Task: estimate the rev-vdW-DF2 result for the PH3/NiAl(110) adsorption system with a bare substrate (molecularly adsorbed at 1.08 per nm²).
Answer: shortest bond from adsorbate P to surface Ni 2.18 Å

Q: What does RPBE give for adsorbed PH3 on bare Ni(111) (molecularly adsorbed at 1.20 per nm²) (remark: at best metastable, as a reacted form is lower in r2SCAN+rVV10)?
A: The shortest bond from adsorbate P to surface Ni is 2.15 Å.